Calculated properties

[r²SCAN + Landauer transport] Ru at the Σ7 (321) symmetric tilt boundary with a [1̄11] tilt axis in fcc copper, taking the place of copper atoms, 4.18 solute atoms per square nanometre (remark: this method missed its lab check on pure metals' clean boundaries; what a magnetic solute adds depends strongly on the functional; the functionals differ on the solute's moment; may not be converged): change in specific resistance relative to the clean grain boundary = 0.586 fΩ m², resistance–area product (RA) = 0.742 fΩ m², average reflection probability R = 45.9 %, areal Landauer conductance = 0.6185 ×10¹⁵ S/m²